DFT results

We ran HSE06//r2SCAN+rVV10 on a rearranged form of amorphous InGaZnO4 with OH, after replacing 1.7 OH per nm² by Br (1.16 nm² cell) (remark: one patch of a glass that a learned potential made) and found that its highest occupied level of the slab's upper half (relative to vacuum) is -7.72 eV and its lowest unoccupied level of the slab's upper half (relative to vacuum) is -4.55 eV.
We ran r2SCAN+rVV10 on initially bare amorphous HfO2, after adsorbing 5.0 HF per nm² (1.20 nm² cell) (remark: a rebuilt layer, which a real surface needn't reach; one patch of a glass that a learned potential made) and found that its highest occupied level of the slab's upper half (relative to vacuum) is -6.83 eV and its lowest unoccupied level of the slab's upper half (relative to vacuum) is -2.54 eV.
When hydroxylated monoclinic ZrO2(-111), with 4.5 bridging OH per nm², after replacing 1.5 OH per nm² by Cl (1.33 nm² cell) is calculated with r2SCAN+rVV10, the highest occupied level of the slab's upper half (relative to vacuum) is -7.00 eV and the lowest unoccupied level of the slab's upper half (relative to vacuum) is -2.71 eV.
We ran HSE06//r2SCAN+rVV10 on initially bare Ge(100), with buckled dimers (p(2×2)), after adsorbing 4.7 HBr per nm² (1.28 nm² cell) (remark: a rebuilt layer, which a real surface needn't reach; r2SCAN+rVV10 missed its lab check on level shifts) and found that its highest occupied level of the slab's upper half (relative to vacuum) is -6.13 eV and its lowest unoccupied level of the slab's upper half (relative to vacuum) is -4.29 eV.
We ran r2SCAN+rVV10 on initially bare Si0.5Ge0.5(100), with buckled dimers (p(2×2)), after adsorbing 0.8 HF per nm² (1.23 nm² cell) (remark: one random arrangement of the alloy; this method missed its lab check on level shifts) and found that its highest occupied level of the slab's upper half (relative to vacuum) is -5.37 eV and its lowest unoccupied level of the slab's upper half (relative to vacuum) is -4.80 eV.
We ran HSE06//r2SCAN+rVV10 on the hydroxylated β-Ga₂O₃(010) surface (5.8 terminal OH nm⁻², 5.8 bridging OH nm⁻²) after substitution of Cl for 5.8 OH nm⁻² (1.37 nm² cell) and found that its highest occupied level of the slab's upper half (relative to vacuum) is -8.54 eV and its lowest unoccupied level of the slab's upper half (relative to vacuum) is -4.40 eV.
When H-adsorbed AlN(101̄0) (θ = 6.5 H/nm², initially adsorbate-free surface) (0.93 nm² cell) is calculated with r2SCAN+rVV10, the highest occupied level of the slab's upper half (relative to vacuum) is -6.38 eV and the lowest unoccupied level of the slab's upper half (relative to vacuum) is -2.62 eV.
When initially bare (110)-oriented rutile SnO₂ after a surface uptake of 0.8 × 10¹⁴ HCl/cm² (1.29 nm² cell) is calculated with HSE06//r2SCAN+rVV10 (remark: sensitive to the slab's thickness), the highest occupied level of the slab's upper half (relative to vacuum) is -8.65 eV and the lowest unoccupied level of the slab's upper half (relative to vacuum) is -6.19 eV.
When β-Si3N4(0001) with 6.0 F and 6.0 NH per nm², after replacing 2.7 N per nm² by 3 F each (1.50 nm² cell) is calculated with HSE06//r2SCAN+rVV10 (remark: a rebuilt layer, which a real surface needn't reach; this coverage is unstable against its neighbours, or a lower structure was missed), the highest occupied level of the slab's upper half (relative to vacuum) is -7.84 eV and the lowest unoccupied level of the slab's upper half (relative to vacuum) is -1.51 eV.
We ran r2SCAN+rVV10 on α-cristobalite SiO2(101) with 4.9 F per nm² (1.63 nm² cell) and found that its highest occupied level of the slab's upper half (relative to vacuum) is -9.39 eV and its lowest unoccupied level of the slab's upper half (relative to vacuum) is -2.32 eV.
We ran HSE06//r2SCAN+rVV10 on a rearranged form of hydroxylated hexagonal La2O3(0001), with OH, after replacing 5.0 OH per nm² by Br (1.20 nm² cell) (remark: a rebuilt layer, which a real surface needn't reach) and found that its highest occupied level of the slab's upper half (relative to vacuum) is -7.47 eV and its lowest unoccupied level of the slab's upper half (relative to vacuum) is -2.67 eV.
When HBr-modified wurtzite ZnO(101̄0) (4.5 molecules/nm² adsorbed on the clean surface) (1.34 nm² cell) is calculated with HSE06//r2SCAN+rVV10, the highest occupied level of the slab's upper half (relative to vacuum) is -8.19 eV and the lowest unoccupied level of the slab's upper half (relative to vacuum) is -5.26 eV.
We ran HSE06//r2SCAN+rVV10 on H-passivated Si(110) slab, one H per top Si atom, with 6.4 H per square nanometre adsorbed on it (1.25 nm² cell) (remark: a rebuilt layer, which a real surface needn't reach; r2SCAN+rVV10 missed its lab check on level shifts) and found that its highest occupied level of the slab's upper half (relative to vacuum) is -5.14 eV and its lowest unoccupied level of the slab's upper half (relative to vacuum) is -3.41 eV.
We ran HSE06//r2SCAN+rVV10 on initially bare anatase TiO2(101), after replacing 5.2 O per nm² by S (1.16 nm² cell) and found that its highest occupied level of the slab's upper half (relative to vacuum) is -7.46 eV and its lowest unoccupied level of the slab's upper half (relative to vacuum) is -5.36 eV.
When originally bare GaN(101̄0) in which 3.0 N per nm² were replaced by 3 Cl apiece (0.99 nm² cell) is calculated with r2SCAN+rVV10 (remark: a rebuilt layer, which a real surface needn't reach), the highest occupied level of the slab's upper half (relative to vacuum) is -6.27 eV and the lowest unoccupied level of the slab's upper half (relative to vacuum) is -3.75 eV.
When hydroxylated bixbyite Y2O3(111), with 3.1 bridging OH per nm², after adsorbing 2.1 HF per nm² (1.94 nm² cell) is calculated with r2SCAN+rVV10, the highest occupied level of the slab's upper half (relative to vacuum) is -4.94 eV and the lowest unoccupied level of the slab's upper half (relative to vacuum) is -0.93 eV.